DFT results

| formula | space group | case | functional | remark | result |
|---|---|---|---|---|---|
| AlTi2N | P63/mmc | Pt-on-Al substitution, 25% Pt | HSE06 | - | DOS within ~0.4 eV of EF 0.332 states/eV per atom |
| Fe3Sr2O3S2 | Pbam | neutral vacancy on the Sr sublattice, 40-atom cell | PBEsol | - | average outward displacement of the defect's nearest neighbors 0.109 Å; max. displacement of host atoms 0.200 Å |
| Sn4Ni2Pd | C2/m | - | PBEsol+DMFT | - | highest long-lived on-site d-electron moment in the paramagnetic (PM) phase 0.035 μ_B; largest instantaneous d-shell magnetic moment 0.953 μ_B; quasiparticle mass enhancement factor m*/mb 1.117 |
| SnHgAg2S3Te | Cm | (010) facet, 8.2 Å film | BEEF-vdW | - | theoretical minimum direct band gap 1.367 eV |
| VCa5O6 | C2/m | neutral vacancy on the Ca sublattice (site 2 of 3), 36-atom cell, from the pure elements | r2SCAN | not the ground state | E_form 2.85 eV |
| SnPtNiLa2 | Pm | - | vdW-DF-cx | - | DOS within ~0.4 eV of EF 0.724 states/eV per atom |
| Sc2Mn2SiGe | Pmn21 | - | HSE06 | not the ground state | DOS within ~0.4 eV of EF 0.381 states/eV per atom; spin polarization near the Fermi level -60.82 %; maximum spin magnetic moment on a single atom 4.172 μ_B; enthalpy of mixing ΔH_mix from the Pnma end members ScMnSi and ScMnGe -0.402 meV/atom |
| Nb2WCo9 | R3m | - | r2SCAN | - | DOS within ~0.4 eV of EF 0.821 states/eV per atom |